* molybdenum carbide (MoC) (P6̄m2), Rh_Mo center: optB86b-vdW on r²SCAN geometries (remark: not checked against measurements) Rh impurity formation energy, referenced to bulk Rh and bulk Mo 1.78 eV
* W interstitial in hydrogenated amorphous silicon carbonitride (a-SiCN:H, 39 at.% H), net charge +2, Fermi energy at midgap, cell average over ground-state sites: PBEsol on r²SCAN geometries (remark: not checked against measurements; the glass is a bond-switching model; the glass settled further in some cells; this method may prefer other sites) solution energy with bulk tungsten as the reference state 5.56 eV, incorporation energy relative to an isolated W atom -3.58 eV
* titanium silicide (TiSi) (Pnma), Cuᵢ center: optB86b-vdW on r²SCAN geometries (remark: not checked against measurements) E_sol(Cu) vs. bulk Cu 2.55 eV
* titanium silicide (TiSi₂) (Cmcm), Br bound to the Ti vacancy, bromine absorbed from gaseous Br₂ at a site bordered by 8 Si, counting the cost of creating the vacancy by moving one Ti to its elemental phase: RPBE on rescaled r²SCAN geometries (remark: not checked against measurements) solution energy E_sol excluding zero-point energy 6.83 eV, impurity solution energy after r2SCAN zero-point correction 6.85 eV
* molybdenum carbide (Mo₂C) (Pbcn), Re_Mo center, Δμi ≤ 0 and vacancy E_f ≥ 0 as the only bounds on the rich limits, no limits from other compounds: optB86b-vdW on r²SCAN geometries (remark: not checked against measurements) Re impurity formation energy in the Mo-rich limit, referenced to bulk Re 0.55 eV, Re impurity formation energy in the C-rich limit, referenced to bulk Re 0.27 eV
* hafnium boride (HfB₂) (P6/mmm), Moᵢ center: RPBE on r²SCAN geometries (remark: not checked against measurements; may not be converged with the cell's size; it pushes an atom of B off its site) E_sol(Mo) vs. bulk Mo 12.44 eV
* Mo-Al compound Mo₃Al (Pm3̄n), In_Mo center: PBEsol on r²SCAN geometries (remark: not checked against measurements) In impurity formation energy, referenced to bulk In and bulk Mo 2.35 eV
* vanadium silicide (VSi₂) (P6₂22), F bound to the Si vacancy, 2 V and 4 Si around the F atom, energy to form the vacancy counted, F₂ gas as the F source, removed Si placed in a pure Si reservoir: PBEsol on rescaled r²SCAN geometries (remark: not checked against measurements) solution energy E_sol excluding zero-point energy 0.90 eV, impurity solution energy after r2SCAN zero-point correction 0.92 eV
* tantalum nitride (TaN) (P6̄m2), Os_Ta center, Δμi ≤ 0 and vacancy E_f ≥ 0 as the only bounds on the rich limits, no limits from other compounds: optB86b-vdW on r²SCAN geometries (remark: not checked against measurements) Os impurity formation energy in the Ta-rich limit, referenced to bulk Os 4.74 eV, Os impurity formation energy in the N-rich limit, referenced to bulk Os 2.07 eV
* MoN (Pnma), Os on N's site: RPBE on r²SCAN geometries (remark: not checked against measurements; the perfect host can distort, which makes this less sure) solution energy of Os relative to bulk Os and N₂ 7.05 eV
* tantalum nitride (Ta₄N₅) (I4/m), Li_Ta center, Δμi ≤ 0 and vacancy E_f ≥ 0 as the only bounds on the rich limits, no limits from other compounds: PBEsol on r²SCAN geometries (remark: not checked against measurements) Li impurity formation energy in the Ta-rich limit, referenced to bulk Li 0.76 eV, Li impurity formation energy in the N-rich limit, referenced to bulk Li -2.07 eV
* an extra Mo atom in borophosphosilicate glass with three B and two P to 14 Si, charge +1, Fermi level at mid-gap, mean over cells' lowest sites: r2SCAN (remark: not checked against measurements; the glass is a bond-switching model) solution energy with bulk molybdenum as the reference state 3.32 eV, incorporation energy relative to an isolated Mo atom -2.29 eV